First-principles data

HCO on the Rh(111) surface at a hexafluoroacetylacetonate precoverage of 1.3 nm⁻² (1.57 nm² cell, hfac: hexafluoroacetylacetonate) was studied in rev-vdW-DF2, where its shortest C–Rh bond length between adsorbate and surface equals 2.07 angstrom, its shortest O–Rh bond length between adsorbate and surface equals 2.07 angstrom, its d_C–H of the adsorbed species equals 1.11 angstrom and its d_C–O of the adsorbed species equals 1.29 angstrom.